transition-state theory on rev-vdW-DF2//r2SCAN+rVV10 gives the reaction N-H* + Sn(NMe2)4 → N-Sn(NMe2)3* + HNMe2 (first ligand exchange) on β-Si3N4(0001) with mixed NH2 (6.0 per nm²) and NH (6.0 per nm²) termination (in-plane supercell area 1.50 nm²) (remark: r2SCAN+rVV10 missed its lab check on barriers; a higher saddle may lie on the way) a log10(k/s⁻¹) from the adsorbed state at 100 °C of 0.0, a log10(k/s⁻¹) from the adsorbed state at 200 °C of 2.7, a log10(k/s⁻¹) from the adsorbed state at 300 °C of 4.5 and a log10(k/s⁻¹) from the adsorbed state at 400 °C of 5.7.